PET-OMat-S (machine-learned potential) gives ordered W₀.₇₅Mo₀.₂₅B₂ (P3m1) an elastic stiffness c44 of 212.2 GPa and a VRH Poisson's ratio of 0.226.